DFT results

[DFT (r2SCAN)] amorphous oxide with a metal composition of In:Ga:Zn = 3:1:1, O atom (bonded to 3 In and 1 Ga; 2.66 Å from the defect) at an O vacancy (charge 0; the missing O was bonded to 3 In; nearest metals In at 1.7 Å, In at 1.8 Å, In at 2.2 Å, In at 3.2 Å and Ga at 3.6 Å) (remark: such values missed their lab check; a learned potential made the glass): electric quadrupole coupling constant C_Q of the O-17 nucleus = 2.58 MHz, electric field gradient asymmetry parameter = 0.48
[HSE06 on r2SCAN geometries] amorphous In-Ga-Zn oxide (In:Ga:Zn = 2:2:1), O atom (bonded to 2 Ga and 2 Zn at 1.92 to 2.13 Å), defect-free, quenched sample 6 (remark: such values missed their lab check; a learned potential made the glass): electric quadrupole coupling constant C_Q of the O-17 nucleus = -3.46 MHz
[DFT (r2SCAN)] glassy InGaZnO4, O atom (bonded to 1 In, 1 Ga and 1 Zn; 3.77 Å from the defect) at interstitial H (charge -1; as H on metal; nearest metals Zn at 1.8 Å, In at 2.0 Å, Ga at 2.8 Å, Ga at 3.1 Å and In at 3.2 Å) (remark: such values missed their lab check; a learned potential made the glass; usually not the lowest form at this charge; the sign means little, as η is near 1): electric quadrupole coupling constant C_Q of the O-17 nucleus = -3.45 MHz, electric field gradient asymmetry parameter = 0.95
[DFT (r2SCAN)] amorphous oxide with a metal composition of In:Ga:Zn = 4:2:3, O atom (bonded to 2 In, 1 Ga and 1 Zn; 3.40 Å from the defect) at interstitial H (charge -1; as H on metal; nearest metals In at 1.7 Å, In at 2.1 Å, Zn at 2.9 Å, Ga at 3.0 Å and In at 3.1 Å) (remark: such values missed their lab check; a learned potential made the glass; usually not the lowest form at this charge): electric quadrupole coupling constant C_Q of the O-17 nucleus = -2.46 MHz, electric field gradient asymmetry parameter = 0.74